transition-state theory on optB88-vdW//r²SCAN+rVV10 (no better than guessing on published processes) predicts that the initial uptake of bis(ethylcyclopentadienyl)ruthenium after the inhibitor butanal (100 Pa; a layer with a one-molecule gap in each cell wherever it stays) on clean Ru(0001) vs. amorphous Al2O3 with 7.2 OH/nm² (p_precursor = 10 Pa) (remark: r2SCAN+rVV10 missed its lab check on sticking probabilities; first steps on ideal surfaces, not a film's selectivity; one patch of a glass that a learned potential made; the slab has a lower form; this approach missed its lab check on selectivity; uptake on Al2O3 is rough; uptake on Ru(0001) may be too high) has a log10 of the ratio of the uptake rate on Ru(0001) to that on Al2O3 at 250 °C of 12.2 and a log10 of the ratio of the uptake rate on Ru(0001) to that on Al2O3 at 350 °C of 10.9.